Calculated properties

- reaction Nb(O)H3(g) → NbH3(g) + O(g): PBE0-D3(BJ)//ωB97X-D3(BJ) (remark: not checked against measurements; a structure keeps a stray imaginary mode) dissociation energy at 0 K 7.71 eV
- dissociation of gaseous NbF into Nb and F atoms: CCSD(T)//ωB97X-D3(BJ) (remark: not checked against measurements) dissociation energy at 0 K 5.90 eV
- vapor-phase CF3CH=CHF splitting into neutral CF3CHCF and H fragments, parent molecule: (E)-1,3,3,3-tetrafluoropropene: ωB97M-V//ωB97X-D3(BJ) (remark: not checked against measurements) dissociation energy at 0 K 4.87 eV
- gas-phase dissociation MoCl3(PMe3) → MoCl2(PMe3) + Cl: B2GP-PLYP-D3(BJ)//ωB97X-D3(BJ) (remark: not checked against measurements; a ground state's spin is unsure) dissociation energy at 0 K 3.68 eV
- the gas-phase dissociation Zr(vinyl)Cl3 → Zr(vinyl)Cl2 + Cl: B2GP-PLYP-D3(BJ)//ωB97X-D3(BJ) (remark: not checked against measurements) dissociation energy at 0 K 4.97 eV
- the gas-phase dissociation PEt3 → PEt2 + C2H5: CCSD(T)//ωB97X-D3(BJ) (remark: not checked against measurements) dissociation energy at 0 K 3.03 eV
- gas-phase dissociation SnMeCl → SnCl + CH3: B2GP-PLYP-D3(BJ)//ωB97X-D3(BJ) (remark: not checked against measurements) dissociation energy at 0 K 2.33 eV
- reaction IrO2(OH)2(g) → IrO(OH)2(g) + O(g): CCSD(T)//ωB97X-D3(BJ) (remark: not checked against measurements; some of this molecule's thresholds have a large triples correction) dissociation energy at 0 K 3.23 eV
- Se + CF3 dissociation channel of the isolated Se(CF3) molecule: B2GP-PLYP-D3(BJ)//ωB97X-D3(BJ) (remark: not checked against measurements) dissociation energy at 0 K 2.52 eV
- reaction AlBrI2(g) → AlBrI(g) + I(g): B2GP-PLYP-D3(BJ)//ωB97X-D3(BJ) (remark: not checked against measurements) dissociation energy at 0 K 3.35 eV
- the gas-phase dissociation ZrF3(NH2) → ZrF3 + NH2: ωB97M-V//ωB97X-D3(BJ) (remark: not checked against measurements) dissociation energy at 0 K 4.36 eV
- gas-phase dissociation NbMe2 → NbMe + CH3: PBE0-D3(BJ)//ωB97X-D3(BJ) (remark: not checked against measurements) dissociation energy at 0 K 2.73 eV
- gas-phase dissociation BMe(OEt) → B(OEt) + CH3: B2GP-PLYP-D3(BJ)//ωB97X-D3(BJ) (remark: not checked against measurements) dissociation energy at 0 K 2.39 eV
- gas-phase dissociation RhCp(CO)(PH3) → RhCp(PH3) + CO: B2GP-PLYP-D3(BJ)//ωB97X-D3(BJ) (remark: not checked against measurements; a ground state's spin is unsure) dissociation energy at 0 K 2.87 eV
- the gas-phase dissociation RhCl(OH) → RhCl + OH: r2SCAN-D4//ωB97X-D3(BJ) (remark: not checked against measurements) dissociation energy at 0 K 3.20 eV
- the gas-phase dissociation TeO2Cl2 → TeO2Cl + Cl: r2SCAN-D4//ωB97X-D3(BJ) (remark: not checked against measurements) dissociation energy at 0 K 2.22 eV
- reaction InH2Cl(g) → InHCl(g) + H(g): ωB97M-V//ωB97X-D3(BJ) (remark: not checked against measurements) dissociation energy at 0 K 2.96 eV
- the gas-phase dissociation RuH(PF3)3 → Ru(PF3)3 + H: PBE0-D3(BJ)//ωB97X-D3(BJ) (remark: not checked against measurements; a ground state's spin is unsure) dissociation energy at 0 K 2.76 eV
- gas-phase dissociation CuCl(NMe3) → CuCl + NMe3: B2GP-PLYP-D3(BJ)//ωB97X-D3(BJ) (remark: not checked against measurements) dissociation energy at 0 K 2.03 eV
- reaction POCl(g) → PCl(g) + O(g): ωB97M-V//ωB97X-D3(BJ) (remark: not checked against measurements) dissociation energy at 0 K 6.62 eV
- gas-phase dissociation GaEt3 → GaEt2 + C2H5: B2GP-PLYP-D3(BJ)//ωB97X-D3(BJ) (remark: not checked against measurements) dissociation energy at 0 K 2.96 eV
- gas-phase dissociation PCl2(OEt) → PCl2 + OEt: PBE0-D3(BJ)//ωB97X-D3(BJ) (remark: not checked against measurements; a structure keeps a stray imaginary mode) dissociation energy at 0 K 3.51 eV
- gas-phase dissociation AlMe2Et → AlMeEt + CH3: ωB97M-V//ωB97X-D3(BJ) (remark: not checked against measurements) dissociation energy at 0 K 3.62 eV
- gas-phase dissociation α-terpinene → C10H15 (SMILES C[C](C)C1=CC=C(C)CC1) + H, parent molecule: 1-isopropyl-4-methyl-1,3-cyclohexadiene: PBE0-D3(BJ)//ωB97X-D3(BJ) (remark: not checked against measurements) dissociation energy at 0 K 3.03 eV
- gas-phase dissociation AlMe2Br → AlMeBr + CH3: PBE0-D3(BJ)//ωB97X-D3(BJ) (remark: not checked against measurements) dissociation energy at 0 K 3.37 eV
- reaction BHF2(g) → BHF(g) + F(g): r2SCAN-D4//ωB97X-D3(BJ) (remark: not checked against measurements) dissociation energy at 0 K 7.25 eV
- gas-phase dissociation GaCl(NMe2) → GaCl + NMe2: B2GP-PLYP-D3(BJ)//ωB97X-D3(BJ) (remark: not checked against measurements) dissociation energy at 0 K 0.92 eV
- the gas-phase dissociation InMe2(SMe) → InMe2 + SMe: CCSD(T)//ωB97X-D3(BJ) (remark: not checked against measurements) dissociation energy at 0 K 3.17 eV
- reaction CBr2I(g) → CBrI(g) + Br(g): CCSD(T)//ωB97X-D3(BJ) (remark: not checked against measurements) dissociation energy at 0 K 2.30 eV
- reaction RuClBr(g) → RuBr(g) + Cl(g): PBE0-D3(BJ)//ωB97X-D3(BJ) (remark: not checked against measurements) dissociation energy at 0 K 3.91 eV
- gas-phase dissociation SiF3(OSiMe3) → SiF2(OSiMe3) + F: r2SCAN-D4//ωB97X-D3(BJ) (remark: not checked against measurements) dissociation energy at 0 K 6.89 eV
- the gas-phase dissociation SnH3(SMe) → SnH2(SMe) + H: r2SCAN-D4//ωB97X-D3(BJ) (remark: not checked against measurements) dissociation energy at 0 K 2.93 eV